First-principles data

r²SCAN+rVV10 with HSE06 band edges predicts that the InGaN2(100) [wurtzite (11-20)]/tetragonal BaTiO3(100) heterointerface has a valence offset (film less substrate) of 1.19 eV and a conduction offset (film less substrate) of -0.504 eV. r²SCAN+rVV10 gives P63/mmc NbSe2(0001) on Immm LiC(112) (remark: this method failed a lab check: work of separation) a work of separation of 0.273 J/m². r²SCAN+rVV10 predicts that a Pd(111)/Ta(110) stack has a work of separation of 5.53 J/m², a shortest distance across of 2.46 Å and a contact potential of 0.408 eV. DFT-r2SCAN predicts that the Ca/BP(110) contact has an interface energy of -1.67 J/m². DFT-r2SCAN predicts that Ta on InAlAs2(001) has an interface energy of 0.266 J/m². r²SCAN+rVV10 predicts that a hexagonal C(0001)/K2O(111) stack has a shortest distance across of 3.06 Å and an interface dipole of 2.35 eV. r²SCAN+rVV10 with HSE06 band edges gives the hexagonal CdS(0001)A/Bi2Se3(0001) heterointerface a valence offset (film less substrate) of 0.172 eV and a conduction offset (film less substrate) of 2.14 eV. r²SCAN+rVV10 with HSE06 band edges gives the MgSb2O6(001)/BaSnF6(01-12) heterointerface a valence offset (film less substrate) of 3.23 eV and a conduction offset (film less substrate) of -1.25 eV. r²SCAN+rVV10 gives a Pt(100)/BaS(100) stack a shortest distance across of 2.37 Å and an interface dipole of 2.73 eV. DFT-r2SCAN gives a-SiO2/a-HfO2 (oxide layer: 50% Pr + 50% Ta) (remark: a learned potential made the glass) a threshold shift of -0.329 V, an added thickness of 3.02 Å and an energy per cation from its crystalline oxide of -0.255 eV. r²SCAN+rVV10 gives Im-3m Ra(110) on Cmc21 Si2N2O(110) a shortest distance across of 2.70 Å and an interface dipole of -1.93 eV. r²SCAN+rVV10 gives a NbIr(101)/GeSe(100) stack a shortest distance across of 2.40 Å and an interface dipole of 0.263 eV. r²SCAN+rVV10 predicts that a Pt(111)/TmIn3(111) stack has a work of separation of 3.65 J/m², a shortest distance across of 2.56 Å and a contact potential of 1.73 eV. r²SCAN+rVV10 gives a cubic CdSe(111)A/Ge2Sb2Te5(0001) stack a work of separation of 0.365 J/m², a shortest distance across of 3.19 Å and an interface dipole of 0.402 eV. DFT-r2SCAN gives Y5Pu3Se8 (R-3m) an energy of formation of -2.01 eV per atom. r²SCAN+rVV10 predicts that a TaTe2(20-1)/Pt2Ge(10-10) stack has a work of separation of 1.37 J/m², a shortest distance across of 2.54 Å and a contact potential of -0.266 eV.